Relaxed structures from a DFT study of one Cl2 molecule on free-standing monolayer h-BN with a 16-atom hole (four rings, fused as in pyrene) whose 10 rim atoms each carry one H; the relaxed defect's two sides differ

They can include metastable forms, forms that only their symmetry keeps from distorting, and reference structures, such as a clean host or a free molecule. Many lattices were held, and may come from another functional. Learned potentials proposed many of the starting structures, and made any amorphous part.

A sheet (56 B, 2 Cl, 10 H and 56 N atoms), relaxed in r2SCAN+rVV10:
124
Lattice="19.9864 0 0 -9.9932 17.3087 0 0 0 14" pbc="T T F"
Cl 19.324 0.373 6.009
H 0.62 3.011 6.694
H 18.112 3.014 6.734
N 0.618 4.019 6.738
H 2.136 1.889 6.782
B 3.146 2.529 6.823
N -1.874 4.021 6.777
N 3.127 3.957 6.826
B -0.627 4.706 6.788
B 1.869 4.688 6.808
B 4.384 0.379 6.912
N 4.384 1.811 6.877
B 5.636 2.535 6.918
N 5.625 3.972 6.917
N 15.606 3.966 6.937
B 4.374 4.69 6.887
B 16.863 4.691 6.877
N -3.128 6.136 6.926
N -0.627 6.149 6.866
N 1.875 6.133 6.873
N 4.372 6.131 6.922
B -1.876 6.859 6.921
B 0.624 6.858 6.897
B 3.12 6.853 6.923
H -6.668 17.132 6.882
B 6.87 0.365 6.989
B 9.367 0.362 7.035
N 6.875 1.808 6.963
N 9.368 1.805 7.021
H 16.619 1.943 6.962
B 8.124 2.528 6.989
B 10.617 2.526 7.033
B 13.109 2.528 7.042
B 15.584 2.541 6.983
N 8.12 3.97 6.987
N 10.616 3.969 7.024
N 13.112 3.969 7.015
B 6.873 4.693 6.962
B 9.368 4.69 7.013
B 11.863 4.69 7.024
B 14.358 4.693 6.982
N 6.87 6.133 6.984
N 9.367 6.131 7.026
N 11.864 6.131 7.031
N 14.361 6.133 6.994
B 5.619 6.853 6.974
B 8.118 6.852 7.023
B 10.616 6.85 7.044
B 13.114 6.851 7.029
B 15.613 6.854 6.981
N -4.375 8.296 7.02
N -1.877 8.3 6.977
N 0.624 8.3 6.96
N 3.122 8.295 6.977
N 5.62 8.295 7.017
B -3.125 9.018 7.017
B -0.626 9.019 6.989
B 1.872 9.018 6.991
B 4.37 9.016 7.02
N -0.627 10.46 7.031
N 1.871 10.459 7.037
B 0.622 11.18 7.046
B -4.374 15.506 7.032
B -1.876 15.507 7.045
N -4.382 16.96 6.979
N -1.877 16.952 7.025
B 11.864 0.361 7.073
B 14.364 0.36 7.114
N 11.863 1.806 7.055
N 14.363 1.811 7.054
N 8.117 8.293 7.057
N 10.615 8.291 7.072
N 13.114 8.292 7.058
B 6.868 9.016 7.06
B 9.365 9.009 7.085
B 11.866 9.009 7.083
B 14.363 9.016 7.056
N -5.625 10.458 7.085
N -3.126 10.459 7.051
N 4.37 10.458 7.066
N 6.87 10.457 7.105
N 9.366 10.45 7.123
N 11.866 10.45 7.115
B -4.374 11.179 7.077
B -1.876 11.181 7.05
B 3.12 11.179 7.067
B 5.619 11.18 7.105
B 8.119 11.176 7.136
B 10.616 11.159 7.138
B 13.112 11.176 7.112
N -6.885 12.623 7.128
N -4.374 12.618 7.087
N -1.877 12.623 7.064
N 0.621 12.622 7.068
N 3.118 12.619 7.097
N 5.62 12.619 7.142
B -5.622 13.343 7.097
B -3.126 13.344 7.068
B -0.628 13.343 7.065
B 1.87 13.342 7.087
B 4.367 13.34 7.131
N -5.578 14.76 7.068
N -3.122 14.788 7.05
N -0.628 14.786 7.061
N 1.867 14.785 7.094
N 4.357 14.778 7.147
H -6.45 15.263 7.063
B 0.621 15.507 7.073
B 3.116 15.505 7.117
N 0.621 16.95 7.063
N 3.117 16.95 7.104
H 16.445 0.117 7.198
N 8.131 12.623 7.177
N 10.617 12.606 7.171
B 6.869 13.347 7.181
B 9.376 13.321 7.194
B 11.857 13.322 7.166
H -8.178 14.517 7.192
H 9.426 14.515 7.225
N 6.826 14.766 7.217
H 7.7 15.268 7.244
B 5.607 15.501 7.185
N 5.578 16.923 7.181
Cl 19.322 0.436 7.991

A sheet (56 B, 2 Cl, 10 H and 56 N atoms), relaxed in r2SCAN+rVV10:
124
Lattice="19.9864 0 0 -9.9932 17.3087 0 0 0 14" pbc="T T F"
Cl 19.241 0.434 5.811
B 4.364 0.393 5.998
N 4.362 1.826 6.018
H 2.111 1.901 6.001
B 3.12 2.541 6.025
B 11.834 13.335 6.04
H -8.199 14.53 6.012
N -5.598 14.771 5.999
H -6.469 15.274 5.96
B -4.394 15.52 6.037
N -4.401 16.974 6.029
H -6.688 17.146 5.96
B 6.85 0.38 6.085
N 6.854 1.823 6.092
B 5.614 2.55 6.061
B 8.103 2.543 6.15
H 0.578 3.016 6.134
N 3.097 3.969 6.063
N 5.6 3.987 6.076
N 8.097 3.984 6.15
B 1.835 4.695 6.114
B 4.346 4.703 6.075
B 6.849 4.708 6.111
N 1.845 6.143 6.135
N 4.345 6.144 6.093
N 6.845 6.147 6.113
B 3.092 6.865 6.114
B 5.593 6.867 6.102
B 8.094 6.867 6.136
N 3.095 8.308 6.125
N 5.594 8.31 6.106
N 8.092 8.308 6.121
B 4.344 9.031 6.118
B 6.843 9.032 6.109
B 9.341 9.024 6.127
N 4.346 10.474 6.13
N 6.845 10.475 6.107
N 9.341 10.466 6.101
N 11.842 10.463 6.12
B 5.594 11.199 6.126
B 8.094 11.194 6.098
B 10.592 11.174 6.092
B 13.089 11.188 6.111
N -6.907 12.635 6.058
N -4.397 12.63 6.102
N -1.9 12.636 6.149
N 8.105 12.643 6.095
N 10.593 12.62 6.061
B 9.353 13.338 6.068
B -5.644 13.355 6.051
B -3.148 13.357 6.113
B 6.845 13.372 6.138
H 9.403 14.532 6.055
N -3.143 14.802 6.092
B -1.897 15.522 6.137
N -1.897 16.967 6.138
B 9.345 0.377 6.208
N 9.348 1.821 6.211
N 0.582 4.024 6.159
B 9.345 4.704 6.201
N 9.343 6.145 6.181
B 0.595 6.868 6.188
B 10.592 6.864 6.209
N 0.597 8.311 6.18
N 10.591 8.305 6.165
N 13.09 8.304 6.228
B -3.15 9.031 6.246
B -0.653 9.03 6.204
B 1.845 9.031 6.151
B 11.842 9.021 6.17
B 14.339 9.028 6.224
N -5.649 10.47 6.158
N -3.15 10.472 6.189
N -0.652 10.473 6.181
N 1.846 10.473 6.156
B -4.397 11.192 6.15
B -1.9 11.194 6.173
B 0.597 11.194 6.17
B 3.095 11.195 6.154
N 0.597 12.637 6.179
N 3.094 12.636 6.184
N 5.596 12.64 6.15
B -0.651 13.358 6.169
B 1.846 13.359 6.204
B 4.343 13.36 6.197
N -0.65 14.801 6.181
N 6.799 14.792 6.184
H 7.671 15.299 6.165
B 0.597 15.522 6.239
B 10.595 2.541 6.288
N 10.593 3.983 6.279
B -0.661 4.713 6.27
B 11.839 4.704 6.349
N 11.84 6.144 6.285
N -0.656 6.158 6.26
B -1.904 6.869 6.313
B 13.09 6.864 6.298
N -4.4 8.309 6.284
N -1.904 8.311 6.255
N 1.844 14.802 6.253
N 4.332 14.798 6.268
B 3.092 15.524 6.315
B 5.581 15.524 6.284
N 0.598 16.966 6.273
B 11.839 0.375 6.369
N 11.841 1.821 6.381
N -1.907 4.03 6.406
N -3.155 6.148 6.424
N 14.337 6.144 6.387
B 15.588 6.869 6.375
N 5.549 16.945 6.415
N 3.091 16.967 6.424
H 16.424 0.119 6.496
B 13.079 2.543 6.523
H 18.102 3.025 6.482
N 13.084 3.985 6.488
B 14.331 4.711 6.525
B 16.838 4.706 6.549
B 14.336 0.374 6.552
N 14.322 1.824 6.742
N 15.575 3.994 6.74
H 19.612 0.222 7.017
B 15.455 2.616 7.103
Cl 16.702 1.898 8.19

A sheet (56 B, 2 Cl, 10 H and 56 N atoms), relaxed in r2SCAN+rVV10:
124
Lattice="19.9864 0 0 -9.9932 17.3087 0 0 0 14" pbc="T T F"
Cl 19.358 0.356 6.01
H 16.445 0.119 6.842
N 14.361 1.815 6.841
H 16.617 1.949 6.753
B 15.582 2.547 6.803
H 18.116 3.014 6.786
N -1.871 4.022 6.813
N 15.605 3.971 6.825
B 16.865 4.695 6.834
B 11.864 0.364 6.919
B 14.364 0.362 6.865
N 11.863 1.809 6.907
B 10.617 2.53 6.933
B 13.108 2.532 6.875
H 0.622 3.009 6.856
N 0.62 4.017 6.874
N 10.616 3.972 6.935
N 13.111 3.973 6.881
B -0.625 4.706 6.859
B 1.869 4.689 6.93
B 11.863 4.694 6.916
B 14.358 4.697 6.867
N -3.127 6.139 6.875
N 1.875 6.135 6.949
N 11.865 6.135 6.934
N 14.362 6.137 6.897
N -0.625 6.15 6.897
B -1.875 6.862 6.902
B 0.625 6.86 6.936
B 13.114 6.856 6.929
B 15.614 6.858 6.902
N -4.375 8.3 6.939
N -1.876 8.304 6.937
N 4.358 14.781 6.936
N 6.828 14.77 6.93
H 7.702 15.272 6.918
B 3.117 15.508 6.933
B 5.609 15.504 6.908
N 5.579 16.925 6.863
N 3.117 16.953 6.903
B 4.383 0.382 7.02
B 6.871 0.369 7.002
B 9.367 0.366 6.968
N 4.384 1.815 7.005
N 6.876 1.811 6.993
N 9.369 1.809 6.96
H 2.134 1.891 6.993
B 3.144 2.531 6.987
B 5.636 2.538 6.995
B 8.125 2.532 6.976
N 3.126 3.959 6.966
N 5.626 3.975 6.989
N 8.121 3.973 6.975
B 4.374 4.692 6.98
B 6.874 4.697 6.985
B 9.369 4.694 6.96
N 4.372 6.133 6.983
N 6.871 6.136 6.989
N 9.368 6.135 6.97
B 3.121 6.856 6.975
B 5.62 6.856 6.991
B 8.119 6.856 6.986
B 10.617 6.854 6.962
N 0.625 8.303 6.961
N 3.123 8.298 6.988
N 5.621 8.298 6.997
N 8.118 8.297 6.995
N 10.616 8.295 6.981
N 13.115 8.297 6.958
B -3.124 9.022 6.953
B -0.626 9.022 6.961
B 1.873 9.021 6.982
B 4.37 9.02 6.996
B 6.869 9.019 6.999
B 9.366 9.013 6.995
B 11.867 9.013 6.981
B 14.364 9.019 6.963
N -5.625 10.462 6.993
N -3.125 10.463 6.983
N -0.626 10.464 6.983
N 1.872 10.462 6.992
N 4.371 10.462 6.997
N 6.871 10.462 7.001
N 9.367 10.455 7.007
N 11.866 10.454 7.005
B -4.373 11.183 6.999
B -1.875 11.184 6.991
B 0.623 11.184 6.991
B 3.121 11.183 6.992
B 5.62 11.184 6.995
B 8.12 11.18 7.005
B 10.617 11.164 7.016
B 13.113 11.18 7.012
N -6.884 12.626 7.035
N -4.373 12.621 7.019
N -1.876 12.626 7.004
N 0.622 12.626 6.993
N 3.119 12.623 6.983
N 5.621 12.623 6.982
N 8.132 12.628 7.002
N 10.617 12.611 7.035
B -5.621 13.346 7.035
B -3.125 13.348 7.014
B -0.627 13.347 6.996
B 1.871 13.346 6.98
B 4.368 13.344 6.967
B 9.377 13.326 7.028
B 11.858 13.327 7.048
B 6.871 13.352 6.973
H 9.426 14.521 7.044
N -5.577 14.763 7.045
N -3.121 14.791 7.016
N -0.627 14.79 6.99
N 1.868 14.788 6.962
B -4.372 15.51 7.028
B -1.874 15.511 7
B 0.622 15.51 6.968
N -4.38 16.964 7.021
N -1.876 16.955 6.992
N 0.621 16.953 6.952
H -6.669 17.136 7.031
H -8.178 14.522 7.067
H -6.449 15.266 7.054
Cl 19.27 0.43 7.99

A sheet (56 B, 10 H and 56 N atoms), relaxed in r2SCAN+rVV10:
122
Lattice="19.9864 0 0 -9.9932 17.3087 0 0 0 14" pbc="T T F"
H 0.625 3.013 6.688
H 18.11 3.015 6.73
N 0.62 4.02 6.721
H 2.137 1.889 6.788
B 3.146 2.529 6.833
N -1.874 4.022 6.761
N 3.127 3.957 6.83
B -0.627 4.707 6.765
B 1.87 4.689 6.795
N -0.626 6.149 6.833
N 1.876 6.135 6.849
B 4.384 0.379 6.929
N 4.384 1.812 6.898
B 5.636 2.535 6.943
N 5.625 3.973 6.941
N 15.606 3.965 6.94
B 4.374 4.69 6.897
B 16.863 4.691 6.865
N -3.128 6.136 6.903
N 4.372 6.131 6.925
B -1.876 6.86 6.889
B 0.624 6.859 6.865
B 3.121 6.854 6.91
N -1.877 8.301 6.941
N 0.624 8.301 6.925
H -6.666 17.131 6.895
B 6.87 0.366 7.01
N 6.875 1.808 6.992
H 16.619 1.943 6.988
B 8.124 2.528 7.023
B 15.584 2.542 7.004
N 8.12 3.97 7.021
N 13.112 3.969 7.035
B 6.873 4.693 6.989
B 9.368 4.69 7.044
B 11.864 4.69 7.046
B 14.358 4.693 6.987
N 6.87 6.133 7.004
N 11.865 6.131 7.045
N 14.361 6.133 6.987
B 5.62 6.853 6.984
B 8.118 6.852 7.046
B 13.114 6.851 7.028
B 15.613 6.854 6.963
N -4.375 8.296 6.997
N 3.122 8.296 6.96
N 5.62 8.295 7.025
B -3.125 9.018 6.988
B -0.626 9.02 6.954
B 1.872 9.019 6.965
B 4.37 9.017 7.017
B 14.363 9.016 7.041
N -3.126 10.46 7.025
N -0.627 10.461 6.999
N 1.872 10.459 7.014
B -1.876 11.181 7.024
B 0.622 11.181 7.021
N -1.877 12.623 7.048
B -4.374 15.507 7.04
N -4.381 16.96 6.995
N -1.877 16.952 7.043
B 9.366 0.362 7.06
B 11.864 0.361 7.101
N 9.368 1.806 7.054
N 11.863 1.806 7.088
N 14.363 1.811 7.086
B 10.616 2.526 7.067
B 13.109 2.528 7.07
N 10.616 3.969 7.056
N 9.367 6.131 7.052
B 10.616 6.85 7.062
N 8.117 8.292 7.079
N 10.616 8.291 7.086
N 13.114 8.292 7.052
B 6.868 9.015 7.077
B 9.366 9.009 7.106
B 11.866 9.008 7.088
N 11.866 10.45 7.124
N -5.625 10.457 7.071
N 4.37 10.458 7.067
N 6.87 10.457 7.124
N 9.366 10.45 7.148
B -4.374 11.179 7.059
B 3.12 11.179 7.061
B 5.619 11.18 7.122
B 13.113 11.175 7.112
N -6.885 12.622 7.138
N -4.375 12.618 7.077
N 0.62 12.622 7.052
N 3.117 12.619 7.101
B -5.622 13.343 7.1
B -3.127 13.344 7.059
B -0.628 13.344 7.054
B 1.869 13.342 7.086
N -5.578 14.76 7.076
N -3.122 14.788 7.051
N -0.628 14.787 7.063
N 1.866 14.785 7.104
H -6.451 15.263 7.079
B -1.876 15.507 7.051
B 0.62 15.506 7.083
B 3.115 15.505 7.143
N 3.116 16.95 7.136
N 0.621 16.95 7.082
B 14.363 0.36 7.155
B 8.119 11.175 7.165
B 10.616 11.159 7.16
N 5.619 12.618 7.171
N 8.13 12.622 7.22
N 10.617 12.605 7.206
B 4.366 13.339 7.153
B 6.868 13.345 7.226
B 9.376 13.319 7.243
B 11.858 13.321 7.195
H -8.176 14.515 7.233
N 4.356 14.777 7.181
B 5.606 15.499 7.237
N 5.575 16.922 7.238
H 16.44 0.118 7.26
H 9.426 14.513 7.289
N 6.823 14.764 7.277
H 7.698 15.263 7.312
